DFT results

[r2SCAN ΔSCF on r2SCAN+rVV10 geometries] clean (110) surface of tantalum, surface Ta atom (bonded to 10 Ta, and to S of the adsorbate; level with the adsorbate-free surface's top heavy atom; one of 3 alike) beside reacted H2S (split into S (on Ta) and 2 × H (on Ta)), adsorbate coverage of 0.81 per nm² (remark: other products may be lower): core-level Ta 4f7/2 binding energy (from the Fermi level, calibrated to one measured line) = 21.96 eV, core-level Ta 4f7/2 binding-energy shift (relative to the substrate's own line) = 0.39 eV, initial-state part of the Ta 4f7/2 shift (relative to the substrate's own line) = 0.43 eV, final-state (screening) part of the Ta 4f7/2 shift (relative to the substrate's own line) = -0.04 eV
[r2SCAN ΔSCF on r2SCAN+rVV10 geometries] bare cubic TaN(100), distorted, surface Ta atom (bonded to H and 5 N; 0.7 Å below the adsorbate-free surface's top heavy atom; one of 2 alike) beside intact adsorbed SiH2(NHtBu)2, coverage 0.65 per nm² (remark: its lab check passed, but had no case like this; the thin slab distorts; the surface is metastable, as it has a lower form; the slab is probably too thin, so it may be 0.4 eV off; its calibration, in a metal, may not carry over): core-level Ta 4f7/2 binding energy (from the Fermi level, calibrated to one measured line) = 23.71 eV